{"formula": "a-SiO2 (4.1 OH/nm²)", "case": "band of the Si-O stretch of O bonded to Hf and Si (the lower in wavenumber of 2 such; one mode per cell) at the reacting site after the step O-H* + O-Hf(C5H5)(NMe2)2* → (O)2Hf(C5H5)(NMe2)* + HNMe2 (earlier: HfCp(NMe2)3 binds at O-H and loses NMe2 as HNMe2), 1.5 nm² cell", "xc": "rev-vdW-DF2", "remark": "one small patch, and a learned potential made the glass; the product may have lower forms", "average length of the stretching bonds [Å]": 1.632}
{"formula": "hydroxylated m-HfO2(-111) surface (OH coverage: 2.3 nm⁻² terminal, 2.3 nm⁻² bridging)", "case": "band of the O-H stretch of OH bonded to two Hf (the lower in wavenumber of 2 such; one mode per cell) at the reacting site after the step O-HfCl3* + H2O → O-HfCl2(OH)* + HCl (earlier: HfCl4 binds at O-H and loses Cl as HCl), 1.3 nm² cell", "xc": "r2SCAN+rVV10", "remark": "the product may have lower forms", "average length of the stretching bonds [Å]": 0.967, "interatomic force constant along the bond axis, from the Cartesian Hessian [eV/Å²]": 47.1}
{"formula": "β-Si3N4(0001) with 6.0 NH2 and 6.0 NH per nm²", "case": "band of the Si-N stretch of NH2 bonded to Si (mixed with the motion of the slab's own bonds; 2 modes per cell) at the reacting site before the step N-H* + SiMe2(NMe2)2 → N-SiMe2(NMe2)* + HNMe2, 1.5 nm² cell", "xc": "r2SCAN+rVV10", "average length of the stretching bonds [Å]": 1.728, "interatomic force constant along the bond axis, from the Cartesian Hessian [eV/Å²]": 20.2, "contrib. of named motion to band [%]": 69}
{"formula": "AlN(10-10), with one NH2 on each top Al and one H on each top N", "case": "band of the N-H stretch of hydrogen-bonded NH bonded to three Al (one mode per cell) at the reacting site after the step N-H* + HfCl4 → N-HfCl3* + HCl, 0.9 nm² cell", "xc": "GGA-PBEsol", "remark": "the product may have lower forms", "average length of the stretching bonds [Å]": 1.057}
{"formula": "bare Ru(0001)", "case": "band of the N-H stretch of NH bonded to C and Ru (one mode per cell) at the reacting site after the step aniline → NHPh* + H* (aniline dissociates at a bond to H), 1.0 nm² cell", "xc": "r2SCAN+rVV10", "remark": "the product may have lower forms", "average length of the stretching bonds [Å]": 1.022, "interatomic force constant along the bond axis, from the Cartesian Hessian [eV/Å²]": 38.4}
{"formula": "hydroxylated α-Al2O3(0001) with a bridging OH density of 15.3 nm⁻²", "case": "band of the O-H stretch of OH bonded to two Al (the higher in wavenumber of 2 such; 2 modes per cell) at the reacting site before the step O-H* + Hf(MeCp)2Me(OMe) → O-Hf(MeCp)2(OMe)* + CH4, 1.4 nm² cell", "xc": "rev-vdW-DF2", "average length of the stretching bonds [Å]": 0.968}
{"formula": "(2×1)-reconstructed Ge(100) surface with each dimer capped by one OH and one H and all OH on the same side of the row", "case": "band of the Ge-O stretch of OH bonded to Ge (4 modes per cell), 1.3 nm² cell", "xc": "r2SCAN+rVV10", "average length of the stretching bonds [Å]": 1.806, "interatomic force constant along the bond axis, from the Cartesian Hessian [eV/Å²]": 18.7}
{"formula": "clean Si0.25Ge0.75(001)-2×1", "case": "band of the antisymmetric Ge-H stretch of GeH3 bonded to Si (one mode per cell) at the reacting site after the step GeH4(g) → GeH3* + H* (at the two atoms of one dimer (bare Si and bare Si)), 2.5 nm² cell", "xc": "GGA-PBEsol", "remark": "the product may have lower forms", "average length of the stretching bonds [Å]": 1.536}
{"formula": "clean Mo(110)", "case": "band of the C-C stretch of CH3 bonded to C (mixed with the rock of CH3 bonded to C; skeletal bend at S bonded to C and three Mo; one mode per cell) at the reacting site after the step EtSH → SEt* + H* (EtSH dissociates at a bond to H), 1.1 nm² cell", "xc": "GGA-PBEsol", "remark": "the product may have lower forms", "average length of the stretching bonds [Å]": 1.508}
{"formula": "Si(110) with a full monolayer of H in on-top sites", "case": "band of the Si-H stretch of SiH bonded to three Si (4 modes per cell) at the reacting site after the step Si-H* + MoO2Cl2 → Si-MoO2Cl* + HCl, 1.3 nm² cell", "xc": "r2SCAN+rVV10", "remark": "the product may have lower forms", "average length of the stretching bonds [Å]": 1.490, "interatomic force constant along the bond axis, from the Cartesian Hessian [eV/Å²]": 16.2}
{"formula": "4H-SiC(0001) slab with one H adsorbed on every first-layer Si atom", "case": "band of the Si-H stretch of SiH bonded to three C (the higher in wavenumber of 2 such; 2 modes per cell) at the reacting site after the step Si-H* + HfCl4 → Si-HfCl3* + HCl, 1.0 nm² cell", "xc": "r2SCAN+rVV10", "remark": "the product may have lower forms", "average length of the stretching bonds [Å]": 1.482, "interatomic force constant along the bond axis, from the Cartesian Hessian [eV/Å²]": 16.4}
{"formula": "clean Co(0001)", "case": "band of the symmetric C-H stretch of CH3 bonded to C (one mode per cell) at the reacting site after the step EtSH → SEt* + H* (EtSH dissociates at a bond to H), 0.8 nm² cell", "xc": "rev-vdW-DF2", "remark": "the product may have lower forms", "average length of the stretching bonds [Å]": 1.103}
{"formula": "hydroxylated bixbyite-phase In2O3(111) with 3.4 × 10¹⁴ bridging OH per cm²", "case": "band of the O-H stretch of OH bonded to two In (3 modes per cell), 1.8 nm² cell", "xc": "GGA-PBEsol", "average length of the stretching bonds [Å]": 0.973}
{"formula": "clean Si0.75Ge0.25(001)-2×1", "case": "band of the Si-H stretch of SiH bonded to Ge and two Si (one mode per cell) at the reacting site after the step Si2H6(g) → Si2H5* + H* (at the two atoms of one dimer (bare Si and bare Si)), 2.4 nm² cell", "xc": "GGA-PBEsol", "remark": "the product may have lower forms", "average length of the stretching bonds [Å]": 1.508}
{"formula": "Si0.5Ge0.5(100)-(2×1):H (one H bonded to each dimer atom)", "case": "band of the symmetric Si-C stretch of CH3 bonded to Si (one mode per cell) at the reacting site after the step Si-H* + SiMe3(NMe2) → Si-SiMe3* + HNMe2, 1.2 nm² cell", "xc": "GGA-PBEsol", "remark": "one random arrangement of the alloy; the product may have lower forms", "average length of the stretching bonds [Å]": 1.877}